Calculated properties

formula; symmetry; functional; vibrational Helmholtz energy A_vib at 50 K [meV atom⁻¹]; vibrational Helmholtz energy A_vib at 100 K [meV atom⁻¹]; vibrational Helmholtz energy A_vib at 200 K [meV atom⁻¹]; vibrational Helmholtz energy A_vib at 298 K [meV atom⁻¹]; vibrational Helmholtz energy A_vib at 600 K [meV atom⁻¹]; vibrational Helmholtz energy A_vib at 1000 K [meV atom⁻¹]
C7H6FNO4; C2/c; r2SCAN+rVV10; 190; 189; 183; 173; 124; 20
Be1 P2; P41212; r2SCAN; 73; 72; 66; 53; -21; -174
Cs1 F6 Sb1; R-3; r2SCAN; 48; 43; 23; -5; -132; -356
antiperovskite Sr3SnO; -; r2SCAN+rVV10; 26; 21; -3; -38; -188; -446
O3-LiCrO2; -; r2SCAN+U; 75; 74; 69; 58; -11; -157
LiPF6; R-3; r2SCAN; 76; 74; 65; 50; -32; -195
Ca1 F1 S2 Sc1; P4/nmm; r2SCAN; 42; 40; 28; 5; -105; -309
B1 Ba1 Bi1 O4; Pnma; r2SCAN; 75; 72; 58; 37; -62; -247
Hf2 N2 O1; I4/mmm; r2SCAN; 68; 66; 56; 37; -53; -229
Ba1 O6 Pd1 Te1; P312; r2SCAN; 69; 67; 57; 40; -48; -218
Ge1 Mn1 O4; Cmmm; r2SCAN+U; 83; 83; 78; 68; 2; -137
MgInAlO4; P4122; r2SCAN; 76; 75; 69; 57; -16; -166
Ge1 Ni2 Si1; Pmc21; r2SCAN; 41; 39; 26; 3; -108; -315
A15 Nb3Si; -; r2SCAN; 32; 29; 12; -16; -145; -375
Mg31 O32 Zn1; Pm-3m; r2SCAN; 74; 74; 69; 59; -9; -154
Mg2 Mo1 N4 Zn1; I-42m; r2SCAN; 75; 74; 67; 53; -23; -179
Ba2 Li2 S5 U1; C2/m; r2SCAN; 36; 32; 14; -14; -142; -370
Ag1 Ba2 F8; Immm; r2SCAN; 40; 36; 19; -7; -131; -353
Er3O2F5; Pnma; r2SCAN; 53; 50; 39; 19; -82; -273
Zr6CoAs2; P-62m; r2SCAN; 30; 26; 8; -21; -153; -389
B2 Ba2 Cl1 Ho1 O6; P21/m; r2SCAN; 78; 75; 62; 42; -55; -237
F6 Mg2 Sn1; P-31m; r2SCAN; 49; 46; 33; 11; -96; -295
β-K2SO4-type Cs2ZnCl4; -; r2SCAN+rVV10; 20; 12; -19; -61; -234; -523
monoclinic CrCl3; -; r2SCAN+U+rVV10; 40; 37; 23; -2; -119; -332